* LiScO2 [P63/mmc]: DFT-LDA E_form -3.18 eV per atom